First-principles data

compound; case; functional; remark; result
bare (111)-oriented iridium surface; C atom (bonded to H, 2 C and Pt) of intact adsorbed Pt(MeCp)Me3, coverage 0.98 per nm²; r2SCAN on r2SCAN+rVV10 geometries; -; "Bader charge on C in the ground state -0.08 e; Bader atomic charge q(C) in the core-hole final state, hole charge counted -1.22 e; core-hole-induced increase in the adsorbate's Bader electron count (overestimates CT) 0.79"
bare (110)-oriented molybdenum surface; "C atom (in C6H5S; bonded to H and 2 C, and to 2 Mo of the surface) of reacted PhSH (split into C6H5S (on Mo) and H (on Mo)), coverage 0.89 per nm²"; r2SCAN on r2SCAN+rVV10 geometries; other products may be lower; "Bader charge on C in the ground state -0.31 e; Bader atomic charge q(C) in the core-hole final state, hole charge counted -1.23 e; core-hole-induced increase in the adsorbate's Bader electron count (overestimates CT) 0.82"
bare (111)-oriented rhodium surface; "C atom (bonded to H and 2 C, and to Rh of the surface; one of 2 alike) of intact adsorbed thiophene, coverage 1.01 per nm²"; r2SCAN on r2SCAN+rVV10 geometries; at best metastable, as a reacted form is lower; "Bader charge on C in the ground state -0.07 e; Bader atomic charge q(C) in the core-hole final state, hole charge counted -1.17 e; core-hole-induced increase in the adsorbate's Bader electron count (overestimates CT) 0.85"
amorphous Al₂O₃ with 7.2 OH groups/nm²; "C atom (bonded to 3 H and Al; one of 2 alike) of intact adsorbed AlMe2(OiPr), coverage 0.90 per nm²"; r2SCAN on r2SCAN+rVV10 geometries; "one small patch, and a learned potential made the glass; the surface is metastable, as it has a lower form; a bond of the surface opens"; "Bader charge on C in the ground state -0.71 e; Bader atomic charge q(C) in the core-hole final state, hole charge counted -1.33 e; core-hole-induced increase in the adsorbate's Bader electron count (overestimates CT) 0.08; initial-state C 1s CLS range over like atoms (max − min) 0.25 eV"